## hexagonal vanadium mononitride (#187), Ge diffusion via vacancies, occupying the N lattice site, associated with a missing N atom
r2SCAN results
remark: a structure wasn't relaxed in its final electronic state
Bader charge of Ge (in the lowest state): -0.76 e
magnetic moment of Ge (in the lowest state): 0 μB
relaxation volume (in the lowest state): 13.7 Å³
shortest Ge-V distance (in the lowest state): 2.21 Å
shortest Ge-N distance (in the lowest state): 2.77 Å

## Ta2C (P-3m1), Ge migration by the interstitial mechanism
r2SCAN results
Bader charge of Ge (in the lowest state): -1.00 e
magnetic moment of Ge (in the lowest state): 0 μB
relaxation volume (in the lowest state): 16.1 Å³
shortest Ge-Ta distance (in the lowest state): 2.35 Å
shortest Ge-C distance (in the lowest state): 2.57 Å

## OH/H-terminated Ge(100)-(2×1) (one of each per dimer, all OH on the same side of the dimer row), surface Ge atom (bonded to H and 2 Ge, and to N of the adsorbate; 1.7 Å below the adsorbate-free surface's top heavy atom) beside reacted NF3 (split into F2N (on Ge) and F (on Ge)), at a coverage of 0.78/nm²
r2SCAN on r2SCAN+rVV10 geometries results
remark: other products may be lower
Bader charge of Ge (ground state): 0.72 e
Bader charge of Ge (with the core hole, counting its charge): 0.57 e

## zinc-blende SiGe (F-43m), Os on Si's site, an ordered alloy, charge 0
r2SCAN results
remark: metastable, as the same atoms form a lower defect
Bader charge of Ge (mean over 4 atoms 2.4 Å from the defect's centre): -0.10 e
Bader charge of Si (mean over 12 atoms 3.9 Å from the defect's centre): 0.33 e

## cubic copper (#225), cleavage along a (100) plane doped with Ge at Cu sites, Γ_Ge = 3.92 nm⁻² (1 per 4 primitive 2D cells), cell charge q = 0, cut between atomic planes spaced by 1.79 Å, post-cleavage state with Ge on the geometry-optimized surface
r2SCAN results
Bader charge of Ge: -0.08 e
shortest Ge-Cu distance: 2.529 Å
height of Ge above the outermost host atom: 0.11 Å

## cubic yttrium(III) oxide (#206), defect pair of Ge at the Y position and Al at the Y position (GeY–AlY), charge -1, on the Y site with 6 O at 2.25 to 2.33 Å and the Y site with 6 O at 2.28 Å, atom: Ge with 3 O at 1.90 to 2.04 Å, part of the defect
r2SCAN results
Bader charge of Ge (ground state): 1.27 e

## cubic platinum dialuminide (#225), Ge at the Al position (GeAl)
r2SCAN results
Bader charge of Ge: 0.28 e
magnetic moment of Ge: 0 μB
relaxation volume: 0.2 Å³
shortest Ge-Pt distance: 2.56 Å
shortest Ge-Al distance: 2.96 Å

## cubic titanium monocarbide (#225), one extra Ge atom, C-site kick-out, with the displaced C kept in the cell
r2SCAN results
Bader charge of Ge: -0.51 e
magnetic moment of Ge: 0 μB
relaxation volume: 19.6 Å³
shortest Ge-C distance: 1.99 Å
shortest Ge-Ti distance: 2.35 Å

## baddeleyite (zirconium oxide), defect pair of Ta at the Zr position and Ge at the Zr position (TaZr–GeZr), charge -1, atom: Ge with 3 O at 1.93 to 2.03 Å, part of the defect
r2SCAN results
Bader charge of Ge (ground state): 1.43 e